First-principles data

Within r2SCAN on r2SCAN+rVV10 geometries, the reaction Si-O + HCl → Si-Cl + H-O of one molecule with one Si-O bond in amorphous SiO2 of low density (at the bond with the lowest transition state found) (remark: barely checked against measurements; the glass is a bond-switching model; probably about 0.2 eV too low, to judge by coupled cluster on molecules; the attacked bond doesn't fully break) is found to have a reaction barrier measured from the molecule's most stable state beside the bond of 0.97 eV.

Within HSE06-D3(BJ)//r2SCAN+rVV10, the reaction SnCl4(g) → SnCl3* + Cl* (dissociative adsorption) at the two atoms of one dimer (bare Ge and bare Ge) on otherwise Cl-covered Ge(001)-2×1 (2.56 nm² cell) (remark: r2SCAN+rVV10 missed its lab check on barriers) is found to have a ΔE‡ (from the adsorbed state) of 0.15 eV, an energy of the transition state above the separated reactants of -0.72 eV, an E$_{a}$,rev (from an intermediate) of 1.45 eV and an overall energy barrier (largest rise from any state to a later one) of 0.15 eV.

Within HSE06-D3(BJ)//r2SCAN+rVV10 with a CCSD(T) cluster correction, the etch step (*Si)SiF3 + H2O(g) → *SiH + SiF3(OH)(g) (H2O breaking the last Si-Si back bond; once the site has reacted with 2 F2) on Si(110), with one F on each top Si atom (1.25 nm² cell) (remark: r2SCAN+rVV10 missed its lab check on barriers) is found to have a barrier height ΔE‡ above the adsorbed pre-reaction complex of 0.98 eV and a ΔE$_{TS}$ vs. isolated reactants of 0.77 eV.

The reaction O-H* + HfCl4 → O-HfCl3* + HCl (first ligand exchange) on chlorinated α-Al2O3(0001), with 5.1 terminal Cl and 5.1 bridging OH per nm² (1.37 nm² cell) was studied in rev-vdW-DF2//r2SCAN+rVV10 (remark: r2SCAN+rVV10 missed its lab check on barriers), where its intrinsic activation energy (adsorbed state to transition state) equals 1.91 eV, its ΔE$_{TS}$ (vs. separated reactants) equals 1.62 eV and its E$_{a}$,rev from an intermediate equals 0.30 eV.

The etch step (*N)3SiF + FNO(g) → (*N)2SiF2 + *N(NO) (FNO breaking the Si-N back bond) on amorphous Si3N4 with 4.3 F and 4.3 NH per nm² (at the Si that starts bonded to F at 1.58, N at 1.73, N at 1.77 and N at 1.80 Å, whose 1.77 Å bond breaks, 1.16 nm² cell) was studied in r2SCAN+rVV10 (remark: this method missed its lab check on barriers; a lower path may exist; its edge-sharing tetrahedra may be unusually reactive; one patch of a glass that a learned potential made; one site of one small amorphous model; the saddle may be that of another motion; the surface is metastable, as it has a lower form), where its barrier height ΔE‡ above the adsorbed pre-reaction complex equals 0.53 eV, its ΔE$_{TS}$ vs. isolated reactants equals 0.05 eV and its activation energy of the reverse reaction equals 1.34 eV.